formula  space group  functional  mean electron effective mass [electron masses]
LaFI2  R3m  SCAN+rVV10  1.23